Calculated properties

compound, space group, method, mean linear thermal expansion at 300 K by r2SCAN [10⁻⁶/K], mean linear thermal expansion from 300 to 1000 K by r2SCAN [10⁻⁶/K], mean Grüneisen parameter at 300 K by r2SCAN, thermal pressure coefficient at 300 K by r2SCAN [MPa/K]
TiNiAs2, "Pnma, no. 62", "r2SCAN, quasi-harmonic to first order", 12.4, 13.2, 1.82, 4.70
Nb5Pd4P4, I4/m, "r2SCAN, quasi-harmonic to first order", 8.8, 9.4, 2.05, 5.19
Mg3V2O8, "Cmce, no. 64", "r2SCAN+rVV10, quasi-harmonic to first order", 8.1, 9.8, 1.07, 2.89
wurtz-stannite Ag2CdGeS4, -, "r2SCAN, quasi-harmonic to first order", 6.9, 7.6, 0.72, 1.18